Q: What does optB88-vdW//r2SCAN+rVV10 give for bis(acetylacetonato)dioxomolybdenum adsorbed on a full inhibitor layer of butanethiol (bound by BuSH → C4H9S* + ½ H2; 5.6 per nm²) on clean (100)-oriented TiN surface (A = 1.78 nm² per cell) (remark: not checked against measurements; its electronic state is in doubt; the reference layer relaxed to a lower form)?
A: The non-dissociative adsorption energy (negative if bound) is -0.83 eV.

Task: estimate the r2SCAN+rVV10 result for Mo(CO)6 adsorbed on GaN(0001) with a mixed 3:1 OH:H$_{2}$O termination, one group on every top Ga atom (A = 1.05 nm² per cell) (remark: not checked against measurements; the polar slab has an unscreened field; the slab has a lower form).
Answer: non-dissociative adsorption energy (negative if bound) -0.44 eV

Q: What does optB88-vdW//r2SCAN+rVV10 give for HfCl4 adsorbed on a full inhibitor layer of (3-aminopropyl)triethoxysilane (bound by APTES → SiC9H22NO3* + H*; 1.7 per nm²) on amorphous Si$_{3}$N$_{4}$ film surface with NH$_{2}$ and NH site densities of 4.3 and 4.3 nm⁻², respectively (A = 1.16 nm² per cell) (remark: not checked against measurements; one patch of a glass that a learned potential made; the reference layer relaxed to a lower form; the slab has a lower form)?
A: The non-dissociative adsorption energy (negative if bound) is -1.78 eV.

Task: estimate the HSE06-D3(BJ)//r2SCAN+rVV10 result for tetrakis(dimethylamido)hafnium adsorbed on a full inhibitor layer of butyltrihydroxysilane (bound by Si(nBu)(OH)3 + OH* → SiC4H11O3* + H2O; 4.2 per nm²) on OH-terminated amorphous HfO$_{2}$ (6.7 OH nm⁻²) (A = 1.19 nm² per cell) (remark: not checked against measurements; one patch of a glass that a learned potential made; the reference layer relaxed to a lower form).
Answer: non-dissociative adsorption energy (negative if bound) -0.74 eV

Task: estimate the rev-vdW-DF2//r2SCAN+rVV10 result for MoO2Cl2 adsorbed on Co(0001), with a full layer of H in fcc hollows (0.84 nm² cell) (remark: not checked against measurements).
Answer: non-dissociative adsorption energy (negative if bound) -0.37 eV

Q: What does r2SCAN+rVV10 give for (1-ethyl-1,4-cyclohexadiene)(ethylbenzene)ruthenium adsorbed on a full inhibitor layer of acetic acid (bound by AcOH → C2H3O2* + ½ H2; 6.7 per nm²) on bare Cu(111) slab (A = 1.48 nm² per cell) (remark: not checked against measurements)?
A: The non-dissociative adsorption energy (negative if bound) is -0.61 eV.

Q: What does rev-vdW-DF2//r2SCAN+rVV10 give for MoO2Cl2 adsorbed on a full inhibitor layer of pyridine (bound by pyridine → C5H4N* + ½ H2; 4.2 per nm²) on bare Pt(111) slab (A = 1.67 nm² per cell) (remark: not checked against measurements; the adsorbed precursor is ionized, so this holds only at about one per cell)?
A: The non-dissociative adsorption energy (negative if bound) is -0.83 eV.

Task: estimate the r2SCAN+rVV10 result for MoCl5 adsorbed on α-cristobalite SiO$_{2}$(101) slab terminated with OCH$_{3}$ at 4.9 groups/nm² (A = 1.63 nm² per cell) (remark: not checked against measurements).
Answer: non-dissociative adsorption energy (negative if bound) -0.82 eV

Q: What does rev-vdW-DF2//r2SCAN+rVV10 give for bis(ethylcyclopentadienyl)ruthenium adsorbed on Si-OH/Ge-H-terminated Si$_{0.5}$Ge$_{0.5}$(100), every dimer having OH on its Si and H on its Ge, on alternate sides of the row (A = 1.22 nm² per cell) (remark: not checked against measurements; one random arrangement of the alloy)?
A: The non-dissociative adsorption energy (negative if bound) is -0.90 eV.

Q: What does RPBE//r2SCAN+rVV10 give for bis(acetylacetonato)dioxomolybdenum adsorbed on bare Ru(0001) (1.57 nm² cell) (remark: not checked against measurements; a bond of the adsorbed molecule is much longer than in the gas)?
A: The non-dissociative adsorption energy (negative if bound) is 0.18 eV.

Task: estimate the r2SCAN+rVV10 result for MoOF4 adsorbed on a full inhibitor layer of butanethiol (bound by BuSH → C4H9S* + ½ H2; 6.1 per nm²) on bare W(110) slab (A = 1.48 nm² per cell) (remark: not checked against measurements; the adsorbed precursor is ionized, so this holds only at about one per cell).
Answer: non-dissociative adsorption energy (negative if bound) -1.28 eV

Q: What does r2SCAN+rVV10 give for H2 adsorbed on amorphous MoO3 with 4.1 OH per nm² (a model of molybdenum's native oxide), carrying the product of O-H* + Ru(acac)2(CO)2 → O-Ru(acac)(CO)2* + Hacac (1.46 nm² cell) (remark: not checked against measurements; one patch of a glass that a learned potential made; the precursor's own reaction is doubtful)?
A: The non-dissociative adsorption energy (negative if bound) is -0.05 eV.

Task: estimate the optB88-vdW//r2SCAN+rVV10 result for MoCl5 adsorbed on a full inhibitor layer of aniline (bound by aniline → C6H6N* + H*; 3.6 per nm²), less one molecule per cell, on unpassivated (111)-oriented CoSi$_{2}$ with a terminal Si-Co-Si trilayer (A = 1.10 nm² per cell) (remark: not checked against measurements; includes a rearrangement of the surface).
Answer: non-dissociative adsorption energy (negative if bound) -2.04 eV

Task: estimate the optB88-vdW//r2SCAN+rVV10 result for MoCl5 adsorbed on a full inhibitor layer of benzoic acid (bound by PhCOOH → C7H5O2* + ½ H2; 2.0 per nm²) on bare Mo(110) slab (A = 1.54 nm² per cell) (remark: not checked against measurements).
Answer: non-dissociative adsorption energy (negative if bound) -2.14 eV

Q: What does optB88-vdW//r2SCAN+rVV10 give for tetrakis(dimethylamido)titanium adsorbed on a full inhibitor layer of acetylacetone (enol) (bound by Hacac + OH* → C5H7O2* + H2O; 2.0 per nm²) on OH-terminated amorphous TiO$_{2}$ (4.1 OH nm⁻²) (A = 1.46 nm² per cell) (remark: not checked against measurements; one patch of a glass that a learned potential made)?
A: The non-dissociative adsorption energy (negative if bound) is -1.38 eV.

Task: estimate the ωB97M-V//r2SCAN+rVV10 result for (1,3-cyclohexadiene)(p-cymene)ruthenium adsorbed on OH-terminated amorphous Ta$_{2}$O$_{5}$ (4.7 OH nm⁻²) (A = 1.27 nm² per cell) (remark: not checked against measurements; one patch of a glass that a learned potential made; the slab has a lower form).
Answer: non-dissociative adsorption energy (negative if bound) -1.63 eV